compound & symmetry & system & method & remark & result \\
\hline
rhombohedral CdCl$_{2}$ & R-3m & - & r2SCAN+D3(BJ)-ATM & doubtful & reciprocal of the direction-averaged inverse hole effective mass 1.362 m_0 \\
trigonal MgZnSe$_{2}$ & P3m1 & - & PBEsol+D3(BJ) & - & reciprocal of the direction-averaged inverse hole effective mass 0.362 m_0; shear modulus (VRH average) 17.24 GPa; modulus of elasticity (Hill average) 46.83 GPa; elastic stiffness constant C$_{11}$ 77.79 GPa; elastic stiffness constant C$_{12}$ 45.47 GPa \\
trigonal HgZn$_{3}$S$_{4}$ & P3m1 & biaxial ε$_{∥}$ = -1.5%, (0001) plane & mBJ & - & reciprocal of the direction-averaged inverse hole effective mass 0.758 m_0 \\
orthorhombic Ga$_{2}$B$_{2}$N$_{3}$P & Pmm2 & at 2 GPa & DFT-LDA & doubtful & reciprocal of the direction-averaged inverse hole effective mass 1.159 m_0 \\